{"compound": "As-doped 3C-SiC (F-43m, 7.6×10²⁰ cm⁻³, 1.56% of C sites substituted)", "system": "periodic charge-neutral doping, pristine r2SCAN lattice constants, SOC not included", "method": "DFT-r2SCAN", "remark": "the same calculation in HSE06 missed its lab check", "electron optical effective mass [m_e]": 0.341, "ω_p (unscreened) [eV]": 1.75}